DFT results

We ran one-shot HSE06 on r2SCAN+rVV10 orbitals and geometries on a vacuum-separated HfO2 (110) slab containing 6 cation planes and constructed from the tetragonal structure (space group P42/nmc) (planes indexed using lattice constants 3.6, 3.6, 5.2 Å, after adsorption of 1 H2O on each face of the 26 Å² cell) (remark: this method missed its lab check; it may have no barrier to the lower form; sensitive to the arrangement of H; only metastable; the k-mesh can miss a band edge) and found that its ionisation energy (from the bulk band edge, face with the higher vacuum level) is 8.04 eV and its ionisation energy (from the bulk band edge, face with the lower vacuum level) is 8.02 eV.

We ran r2SCAN+rVV10 on a free-standing Hf0.5Zr0.5O2 slab (parent phase: polar orthorhombic Pca21, orientation: (011), cation layers: 8) (polar axis c, Hf and Zr in alternate planes, with 1 × (O replaced by N on the positive face and O replaced by F on the negative face) per 37 Å² cell) (remark: the same calculation in HSE06 missed its lab check; the k-mesh can miss a band edge) and found that its ionisation energy (from the bulk band edge, polarization's positive face) is 6.38 eV and its ionisation energy (from the bulk band edge, polarization's negative face) is 6.55 eV.

We ran r2SCAN+rVV10 on a free-standing ZrO2 slab (parent phase: polar orthorhombic Pca21, orientation: (111), cation layers: 2) (polar along c, each face carrying 4 H2O per 46 Å² surface cell) (remark: not checked against measurements; some molecules are loosely bound and turn easily; sensitive to the arrangement of H; the k-mesh can miss a band edge) and found that its ionisation energy (polarization's positive face) is 5.78 eV, its ionisation energy (polarization's negative face) is 6.08 eV, its electron affinity (polarization's positive face) is 1.33 eV, its electron affinity (polarization's negative face) is 1.63 eV and its calculated band gap (counting any surface states) is 4.5 eV.